Calculations on the reaction La-O + CH3OH → La-OCH3 + H-O of one molecule with one La-O bond in amorphous-phase LaAlO3 (reaction at one typical 2.33 Å bond, where the attacked La has 7 O ligands and the departing O binds 1 Al and 2 La at 98° and 131° to that bond) with transition-state theory on r2SCAN+rVV10 (remark: not checked against measurements; a learned potential made the glass; other bonds change too; may be several orders of magnitude too high; the search is unsure in glasses with a metal; the attacked bond doesn't fully break; includes a lasting rearrangement of the glass; a higher saddle may lie on the way; no tunnelling or back reaction) yield a log10 of the rate per bond in s⁻¹ (in equilibrium with the gas at 1 bar, 25 °C) of -28.1.
With transition-state theory on r2SCAN+rVV10, we obtain for the reaction Hf-N + H2 → Hf-H + H-N of one molecule with one Hf-N bond in amorphous-phase Hf2Si2O5N2 (one representative site: d(Hf–N) = 2.22 Å, attacked Hf neighbors 3 O + 4 N, leaving N neighbors 4 Hf, ∠Hf–N–Hf = 94°, 112°, 113° from this bond) (remark: not checked against measurements; a learned potential made the glass; other bonds change too; the search is unsure in glasses with a metal; the attacked bond doesn't fully break; includes a lasting rearrangement of the glass; no tunnelling or back reaction) a log10 of the rate per bond in s⁻¹ (in equilibrium with the gas at 1 bar, 400 °C) of -6.9 and a log10 of the rate per bond in s⁻¹ (in equilibrium with the gas at 1 bar, 900 °C) of -1.2.